With PBE0-D3(BJ) on r²SCAN+rVV10 geometries, we obtain for one Kr atom in amorphous-phase InGaZnO₄ (remark: not checked against measurements; a learned potential made the glass; in some cells a lower path may be missing, or the gas only turns or shifts at the saddle, or one of the path's saddles is unconfirmed, so the barrier may be too low) a median percolation barrier for permeation through 5 glass cells, each measured from the free gas of 4.69 eV.
With r2SCAN, we obtain for S replacing O (SO) in HZO [Pc] (polar orthorhombic phase, Hf and Zr in alternate (001) planes, charge +2, at a 3-fold site of O, C1 symmetry, atom: the defect's S, with 1 O, 2 Hf and 2 Zr as neighbours) a highest single-atom vibrational wavenumber with all other atoms frozen of 516 cm⁻¹, a second-highest vibrational wavenumber from the single-atom partial Hessian (all other atoms frozen) of 407 cm⁻¹ and an Einstein wavenumber along the softest principal axis (all other atoms fixed) of 308 cm⁻¹.
With r²SCAN+rVV10, we obtain for the reaction P(SiH3)3(g) → P(SiH3)2* + SiH3* (dissociative adsorption) at the two atoms of one dimer (bare Si and bare Si) on otherwise passivated Si(001)-(2×1):Cl surface (cell area 2.36 nm²) (remark: not checked against measurements) an adsorption energy E_ads of the reactant (negative = exothermic) of -1.36 eV and a reaction energy relative to the separated reactants of -2.25 eV.
Calculations on polar orthorhombic (Pca21) Hf0.5Zr0.5O2 with Tb on 12.5% of the cation sites and compensating vacancies on 3.12% of the O sites (stress-free, one quasi-random Hf14Zr14Tb4O62 cell) with HSE06 on r²SCAN+rVV10 geometries (remark: not checked against measurements; 4f levels left out) yield a calculated energy band gap (counting any defect levels) of 5.29 eV.